First-principles data

At the DFT (PBEsol) level, hexagonal GeNiSr7 (space group P-6m2) (wavelength: 633, thickness: 10) shows a smallest principal plasma frequency ħω_p of 2.14 eV, a second-largest principal plasma energy ħω_p as a fraction of the largest of 0.96, a reflectance (633 nm) of 66 %, a localised surface plasmon Q factor (−ε_1/ε_2) for 633 nm light of 1.05, a CIELAB lightness of 83 and a redness (a*) of -2.